Calculated properties

At the r²SCAN+D3(BJ) level, NbWV2S5Te3 (space group Pm, #6) shows a W–neighbour distance averaged over the 3 closest atoms of 2.394 Å and a Nb–neighbour distance averaged over the 3 closest atoms of 2.434 Å.